{"compound": "reaction Ru(C2H5)Cp(CO)2* → Ru(cyclo[CCHCHCHCH])(C2H5)(CO)2* + H* on Ru(0001) precovered with 1.3 (Cp) per nm²", "system": "1.59 nm² of surface per periodic cell", "method": "optB88-vdW//rev-vdW-DF2", "remark": "the same calculation in rev-vdW-DF2 missed its lab check on clean surfaces' barriers", "activation barrier from the adsorbed reactant [eV]": 0.33, "energy of the transition state relative to the gas-phase reactant [eV]": -2.37, "energy of the transition state less that on the clean surface, both relative to the gas [eV]": -0.03}
{"compound": "CH₃CH₂C(O)CHCHCHCHCH* → CH₃CH₂C(O)CHCHCCHCH* + H* on Mo(110)", "method": "rev-vdW-DF2", "remark": "this method missed its lab check", "activation barrier from the adsorbed reactant [eV]": 0.40}
{"compound": "the reaction RhCp(CO)2* → Rh(cyclo[CCHCHCHCH])(CO)2* + H* on Rh(111) precovered with 5.7 NH per nm²", "system": "1.57 nm² cell", "method": "r2SCAN+rVV10//rev-vdW-DF2", "remark": "the same calculation in rev-vdW-DF2 missed its lab check on clean surfaces' barriers; the slab's lower magnetic state isn't used", "activation barrier from the adsorbed reactant [eV]": 1.23, "energy of the transition state relative to the gas-phase reactant [eV]": -1.70, "energy of the transition state less that on the clean surface, both relative to the gas [eV]": 1.50}
{"compound": "CNH* dissociation into NH* and C* on Ir(111)", "method": "optB88-vdW//rev-vdW-DF2", "remark": "the same calculation in rev-vdW-DF2 missed its lab check", "activation barrier from the adsorbed reactant [eV]": 1.98}